Simulation summary

Task: estimate the r²SCAN+rVV10 result for orthorhombic Cd2Eu5Sb5O in Cmcm, #63.
Answer: volume magnetization μ0M 1.09 T and spin polarization at the Fermi level 93 %

Q: What does DFT-r2SCAN give for Zr3Mn3Ge2Si in P-62m?
A: The volume magnetization μ0M is 0.63 T and the spin polarization at the Fermi level is 42 %.

Q: What does r²SCAN+U+rVV10 give for trigonal MnCsSbCl6 in P312, #149?
A: The volume magnetization μ0M is 0.19 T.

Q: What does DFT-r2SCAN give for cubic PdMg3Sr in Pm-3m, #221?
A: The volume magnetization μ0M is 0.032 T and the spin polarization at the Fermi level is 31 %.